First-principles data

PET-OMat-S (machine-learned potential) run on SrPdIrAl5 (Imm2) finished: Voigt–Reuss–Hill shear modulus = 38.04 GPa, E_VRH = 97.68 GPa, Poisson's ratio (Hill) = 0.284, longitudinal sound velocity vl (polycrystalline) = 4.727 km s⁻¹, polycrystalline transverse sound velocity = 2.597 km s⁻¹, θD from elastic constants = 322.0 K
WC run on rhombohedral Fe₃GeZn₂ (R-3m) finished: magnetic moment per atom = 0.97 μB/atom
HSE06 run on orthorhombic MgPbSnTe₃ (Imm2), +3% (100) biaxial strain, out-of-plane dimension fixed finished: mean distance to the closest neighbouring atom = 3.072 Å, shortest Sn–neighbor distance in the first coordination shell = 3.075 Å, d_max from Sn to its first coordination shell = 3.413 Å
r2SCAN+SOC run on tetragonal AlCu₆Zr (P4/mmm) finished: cell volume per atom = 13.4 A^3/atom
r2SCAN run on tetragonal Al₄CeGa₂Ir (P4/mmm), pressurized to 1.5 GPa finished: electronic DOS in a window of about ±0.2 eV centered on the Fermi energy = 0.685 states/eV per atom
PBEsol run on AlIn2N3 (Cmc21) (remark: doubtful) finished: static relative permittivity = 12.0
r2SCAN run on monoclinic Cl₈K₂PdZn₂ (C2/m) (remark: doubtful: it relaxed to a cell whose proportions differ from the given one's by over 8%) finished: enthalpy of formation = -1.46 eV per atom
MACE-MPA-0 (machine-learned potential) run on Fe2Pd8Co (C2/m) finished: lowest optical phonon frequency at Γ (imaginary shown as negative) = 79.56 1/cm
LDA run on tetragonal NiRu₂Sn (P4/mmm) finished: B0 = 250 GPa
PBEsol run on monoclinic Ag₂S₂Se₂SiZn (C2) finished: cell volume per atom = 21.7 A^3/atom
WC run on trigonal Al₂C₂NbZr₃ (P3m1), (0001) biaxial strain, ε = +2% finished: electronic DOS in a window of about ±0.2 eV centered on the Fermi energy = 0.376 states/eV per atom, strain energy = 11.02 meV/atom, half-trace of the in-plane stress tensor (compression negative) = 5.185 GPa
MACE-MPA-0 (machine-learned potential) run on Ga2Se2Te (I41md), +1% biaxial strain in the (100) plane, other dimensions held finished: strain energy = 1.097 meV/atom, half-trace of the in-plane stress tensor (compression negative) = 0.574 GPa
r2SCAN run on orthorhombic Ba₃Ni₂O₅ (Cmmm) finished: electronic DOS in a window of about ±0.2 eV centered on the Fermi energy = 0.338 states/eV per atom, spin polarization near EF = -56.58 %, largest atomic spin magnetic moment = 0.458 μ_B
PBEsol run on TiVSi (P4/nmm) finished: electronic DOS in a window of about ±0.2 eV centered on the Fermi energy = 0.563 states/eV per atom
r2SCAN+D3(BJ) run on triclinic C₇H₉NO₂S (P1) (remark: doubtful: the cell isn't fully relaxed) finished: average electron effective mass = 1.83 m_e
PET-OMat-S (machine-learned potential) run on rhombohedral InLuNiPd₃ (R3m) finished: lowest optical phonon frequency at Γ (imaginary shown as negative) = -47.81 1/cm
MS0 run on orthorhombic CoIr₂Ru (Pmmm), ++− spin pattern (remark: doubtful) finished: total energy relative to the calculation initialised with parallel magnetic moments = 28.70 meV per Co atom
r2SCAN run on hexagonal CuLaPd (P-62m) finished: crystal density = 8.184 g/cm3, mean distance to the closest neighbouring atom = 2.797 Å, lattice parameter a = 7.302 Å, c-axis lattice parameter = 4.072 Å, mean distance d_avg of the 12 nearest atoms from the Cu site = 3.054 Å
r2SCAN run on RuPt2NiAl4 (Cmmm), -2% biaxial strain in the (010) plane finished: cell volume per atom = 13.2 A^3/atom
MACE-MPA-0 (machine-learned potential) run on SrIn6Zn4 (P-6m2) finished: enthalpy of formation = -0.09 eV per atom
MACE-MPA-0 (machine-learned potential) run on Ti2AuAl (I4/mmm) finished: B0 = 140 GPa
r2SCAN run on trigonal Ge₈PbSi₃ (P3m1) finished: crystal density = 5.168 g/cm3, mean distance to the closest neighbouring atom = 2.445 Å, lattice parameter a = 4.020 Å, c-axis lattice parameter = 20.03 Å, mean distance d_avg of the 4 nearest atoms from the Pb site = 2.607 Å
PET-OMat-S (machine-learned potential) run on cubic HfIrSn (F-43m) finished: enthalpy of formation = -0.68 eV per atom
HSE06 run on rhombohedral barium bismuth oxide, ε_[0001] = -3%, uniaxial finished: calculated lowest direct bandgap = 2.099 eV, strain energy = 6.838 meV/atom, uniaxial stress (+ tensile, − compressive) = -4.204 GPa